Computed values

r²SCAN predicts that a B4 Mg1 Mn2(011) slab [Immm, no. 71] has a surface energy of 2.35 J/m². r2SCAN+rVV10 predicts that the (101) surface of RbInO2 [I-42d] has a surface energy of 0.95 J/m².